Calculated properties

- Mn2Co3NiGe2 (P-4m2, tetragonal): r²SCAN atomic volume 11.8 A^3/atom
- SnNH (P213), start: HSE06: G0W0@HSE06 lowest direct HSE06+G0W0 bandgap 2.70 eV, difference between the lowest direct and fundamental band gaps (E_dir − E_g) from G₀W₀ on top of HSE06 0.00 eV
- TcCo2RhP2 (Pmn2_1, orthorhombic): r2SCAN+rVV10 E_form -0.56 eV atom⁻¹
- fluorite-type RaF2: r²SCAN E_form -4.07 eV atom⁻¹
- Co2ICl3 (C2): r²SCAN E_form -0.81 eV atom⁻¹
- GdNiBi (F-43m, cubic): r²SCAN modulus of rigidity 52 GPa, E 129 GPa
- Pr2Ta2O7Cl2 (C2/m, monoclinic): r²SCAN density 7.09 g/cm^3, E_compound − E_competing phases -17 meV per atom
- LiFe2OCl5 (Cm, monoclinic): r2SCAN+U+rVV10 atomic volume 19.4 A^3/atom